Simulation summary

cubic MgNiPtZn (F-43m) was studied in MACE-MPA-0 (machine-learned potential), where its volume equals 14.2 Å³/atom. Within r2SCAN, trigonal Pd9CdIn2 (P-3m1) is found to have a volume of 16.0 Å³/atom.